First-principles data

[r2SCAN meta-GGA] tetragonal YPd₆Al (space group No. 123): density ρ = 9.872 g/cm^3, ⟨dNN⟩ = 2.736 Å, cell parameter a = 4.043 Å, c = 7.762 Å, average distance from the Al site to its 12 nearest neighbors = 2.750 Å
[r2SCAN meta-GGA] CuTl2PS2 (space group I-4m2): density ρ = 6.527 g/cm^3, ⟨dNN⟩ = 2.460 Å, cell parameter a = 4.124 Å, c = 16.98 Å, average distance from the Tl site to its 4 nearest neighbors = 2.595 Å
[r2SCAN meta-GGA] Na3InI3Cl3 (space group P1): density ρ = 3.550 g/cm^3, ⟨dNN⟩ = 2.731 Å, cell parameter a = 7.304 Å, unit-cell parameter b = 7.362 Å, c = 7.648 Å, mean bond length at the Cl site for 4-fold coordination = 2.795 Å
[r2SCAN meta-GGA] BaAg2Sn (space group R-3m): density ρ = 6.849 g/cm^3, ⟨dNN⟩ = 2.976 Å, cell parameter a = 4.854 Å, c = 16.82 Å, average distance from the Ag site to its 10 nearest neighbors = 3.172 Å
[r2SCAN meta-GGA] tetragonal KHgF (space group No. 129): density ρ = 5.893 g/cm^3, ⟨dNN⟩ = 2.748 Å, cell parameter a = 3.678 Å, c = 10.78 Å, average distance from the K site to its 5 nearest neighbors = 2.609 Å
[r2SCAN meta-GGA] MoW3N2 (space group Pmm2): density ρ = 15.52 g/cm^3, ⟨dNN⟩ = 2.131 Å, cell parameter a = 2.877 Å, unit-cell parameter b = 4.181 Å, c = 6.006 Å, mean bond length at the Mo site for 2-fold coordination = 2.161 Å
[DFT (PBEsol)] monoclinic Ni₂PtAu₉ (space group No. 12): density ρ = 18.21 g/cm^3, ⟨dNN⟩ = 2.727 Å, cell parameter a = 4.907 Å, unit-cell parameter b = 8.499 Å, c = 9.260 Å, ∠(a, c) of the conventional cell = 100.1 °
[r2SCAN meta-GGA] tetragonal YRu₂P₂ (space group No. 139): density ρ = 7.536 g/cm^3, ⟨dNN⟩ = 2.490 Å, cell parameter a = 4.032 Å, c = 9.569 Å, average distance from the Y site to its 16 nearest neighbors = 3.112 Å
[r2SCAN meta-GGA] trigonal ScTlGeI₆ (space group No. 149): density ρ = 4.760 g/cm^3, ⟨dNN⟩ = 2.976 Å, cell parameter a = 7.607 Å, c = 7.542 Å, average distance from the I site to its 2 nearest neighbors = 2.947 Å
[r2SCAN meta-GGA] Pb2CuO2F2 (space group I4/mmm): density ρ = 8.916 g/cm^3, ⟨dNN⟩ = 2.267 Å, cell parameter a = 3.849 Å, c = 13.78 Å, average distance from the Pb site to its 9 nearest neighbors = 2.703 Å
[r2SCAN meta-GGA] cubic Mn₅Al₃ (space group No. 229): density ρ = 5.212 g/cm^3, ⟨dNN⟩ = 2.640 Å, cell parameter a = 6.097 Å, average distance from the Mn site to its 8 nearest neighbors = 2.640 Å
[r2SCAN meta-GGA] rhombohedral PtRh (space group No. 166): density ρ = 17.04 g/cm^3, ⟨dNN⟩ = 2.736 Å, cell parameter a = 2.741 Å, c = 13.39 Å, average distance from the Rh site to its 12 nearest neighbors = 2.738 Å
[r2SCAN meta-GGA] monoclinic InGeI₂Br (space group No. 8): density ρ = 4.699 g/cm^3, ⟨dNN⟩ = 2.888 Å, cell parameter a = 14.70 Å, unit-cell parameter b = 4.337 Å, c = 11.93 Å, ∠(a, c) of the conventional cell = 104.3 °
[r2SCAN meta-GGA] orthorhombic Ba₂Cu₂In (space group No. 71): density ρ = 6.080 g/cm^3, cell parameter a = 4.677 Å, unit-cell parameter b = 6.038 Å, average distance from the Cu site to its 10 nearest neighbors = 3.210 Å
[DFT (PBEsol)] Pb2HgSnTe4 (space group R3m): density ρ = 8.292 g/cm^3, ⟨dNN⟩ = 3.124 Å, cell parameter a = 4.464 Å, c = 43.31 Å, average distance from the Hg site to its 6 nearest neighbors = 3.059 Å
[r2SCAN meta-GGA] rhombohedral K₃Sc₂AlSb₃H₃ (space group No. 146): density ρ = 2.959 g/cm^3, ⟨dNN⟩ = 2.279 Å, cell parameter a = 8.017 Å, c = 18.23 Å, average distance from the K site to its 3 nearest neighbors = 2.826 Å
[r2SCAN meta-GGA] orthorhombic KLi₅H₄At₂ (space group No. 21): density ρ = 3.916 g/cm^3, ⟨dNN⟩ = 2.275 Å, cell parameter a = 6.116 Å, unit-cell parameter b = 11.08 Å, c = 6.231 Å, average distance from the K site to its 4 nearest neighbors = 2.593 Å
[HSE06 hybrid DFT] rhombohedral Sc₂ZnGeO₆ (space group No. 148): density ρ = 4.976 g/cm^3, ⟨dNN⟩ = 1.948 Å, cell parameter a = 5.282 Å, c = 13.42 Å, average distance from the Sc site to its 3 nearest neighbors = 2.037 Å
[r2SCAN meta-GGA] orthorhombic CuAl₅ (space group No. 47): density ρ = 3.647 g/cm^3, ⟨dNN⟩ = 2.709 Å, cell parameter a = 2.771 Å, unit-cell parameter b = 3.878 Å, c = 8.409 Å, average distance from the Cu site to its 12 nearest neighbors = 2.734 Å
[DFT (PBEsol)] monoclinic Gd₃Na₂InS₆ (space group No. 12): density ρ = 4.821 g/cm^3, ⟨dNN⟩ = 2.804 Å, cell parameter a = 6.903 Å, unit-cell parameter b = 11.96 Å, c = 7.259 Å, ∠(a, c) of the conventional cell = 108.5 °
[r2SCAN meta-GGA] rhombohedral NbSi₃CGe₃ (space group No. 160): density ρ = 4.474 g/cm^3, ⟨dNN⟩ = 2.233 Å, cell parameter a = 3.798 Å, c = 36.28 Å, average distance from the Nb site to its 3 nearest neighbors = 2.193 Å
[r2SCAN meta-GGA] hexagonal Ta₄Ti₃ (space group No. 191): density ρ = 11.64 g/cm^3, ⟨dNN⟩ = 2.708 Å, cell parameter a = 5.247 Å, c = 5.191 Å, average distance from the Ti site to its 4 nearest neighbors = 2.624 Å
[HSE06 hybrid DFT] tetragonal Cd₄BeS₅ (space group No. 119): density ρ = 4.488 g/cm^3, ⟨dNN⟩ = 2.436 Å, cell parameter a = 3.957 Å, c = 29.25 Å, average distance from the Be site to its 4 nearest neighbors = 2.228 Å
[DFT (PBEsol)] monoclinic Ba₄Tl₃InBi₂As₂ (space group No. 8): density ρ = 7.172 g/cm^3, ⟨dNN⟩ = 3.073 Å, cell parameter a = 23.38 Å, unit-cell parameter b = 4.735 Å, c = 8.248 Å, ∠(a, c) of the conventional cell = 110.6 °
[r2SCAN meta-GGA] orthorhombic GaB₃P₂Sb₂ (space group No. 35): density ρ = 5.015 g/cm^3, ⟨dNN⟩ = 2.146 Å, cell parameter a = 7.164 Å, unit-cell parameter b = 7.277 Å, c = 5.177 Å, average distance from the Ga site to its 4 nearest neighbors = 2.368 Å
[HSE06 hybrid DFT] monoclinic Cs₄Ca₂TeS₃ (space group No. 8): density ρ = 3.347 g/cm^3, ⟨dNN⟩ = 3.049 Å, cell parameter a = 15.92 Å, unit-cell parameter b = 7.311 Å, c = 8.024 Å, ∠(a, c) of the conventional cell = 117.4 °
[r2SCAN meta-GGA] monoclinic Zn₆Se₅O (space group No. 6): density ρ = 5.380 g/cm^3, ⟨dNN⟩ = 2.287 Å, cell parameter a = 6.709 Å, unit-cell parameter b = 3.895 Å, c = 9.743 Å, ∠(a, c) of the conventional cell = 103.2 °
[r2SCAN meta-GGA] rhombohedral Zr₃BN (space group No. 155): density ρ = 6.397 g/cm^3, ⟨dNN⟩ = 2.257 Å, cell parameter a = 5.840 Å, c = 15.74 Å, average distance from the B site to its 6 nearest neighbors = 2.370 Å
[DFT (PBEsol)] orthorhombic silver antimony telluride (space group No. 62): density ρ = 6.495 g/cm^3, ⟨dNN⟩ = 2.760 Å, cell parameter a = 6.923 Å, unit-cell parameter b = 4.367 Å, c = 16.40 Å, average distance from the Te site to its first coordination shell = 2.816 Å; vs experiment: AgSbTe2 (Fm-3m): density = 7.12 g/cm³ (composition may be Ag19Sb29Te52)
[r2SCAN meta-GGA] ZrNi2In (space group P63/mmc): density ρ = 8.447 g/cm^3, ⟨dNN⟩ = 2.594 Å, cell parameter a = 4.289 Å, c = 7.984 Å, average distance from the In site to its 6 nearest neighbors = 2.581 Å
[r2SCAN meta-GGA] monoclinic Cs₂Na₂Cd₂Te₃Se (space group No. 5): density ρ = 4.665 g/cm^3, ⟨dNN⟩ = 3.072 Å, cell parameter a = 6.731 Å, unit-cell parameter b = 15.69 Å, c = 6.733 Å, ∠(a, c) of the conventional cell = 90.82 °
[r2SCAN meta-GGA] tetragonal NaGaGeSe₄ (space group No. 82): density ρ = 4.082 g/cm^3, ⟨dNN⟩ = 2.450 Å, cell parameter a = 6.502 Å, c = 9.262 Å, mean bond length at the Se site for 2-fold coordination = 2.391 Å